Compound, Space group, Theory, Remark, ΔH_mix relative to Nb2AlC (P63/mmc) and Nb2SiC (P63/mmc) [meV per atom]
Nb12Al5SiC6, P-62m, vdW-DF-C09, doubtful: it includes the strain energy of another functional's geometry, 5.383